Calculated properties

Calculations on the intermediate species in Ge–Si bond rupture through attack of NH2O⁻ on GeH(SiH3)2-SiH3 (a molecular model of SiGe) in aqueous medium (3 further explicit waters, etchant at 1 mol/L, direct path with no adduct; at this point: with the bond broken and a new group on the center) with ωB97M-V/SMD//B3LYP-D4 yield an intrinsic atomic orbital partial charge on the central germanium atom of 0.46 e, an IAO charge on the leaving Si of -0.31 e and a new-bond Ge–O Wiberg index of 0.66.